DFT results

monoclinic BiVWO7 (No. 4) was studied in r2SCAN+rVV10, where its G equals 51 GPa and its Young's modulus E equals 119 GPa.
tetragonal Fe2Ti3O8 (No. 96) was studied in r2SCAN+U, where its computed smallest direct gap equals 1.87 eV.
Within r2SCAN meta-GGA, Pt2Nb7N6 (R3m) is found to have an atomic volume of 12 Å^3/atom.
cubic HfTcRhIn (No. 216) was studied in r2SCAN meta-GGA, where its atomic volume equals 17 Å^3/atom.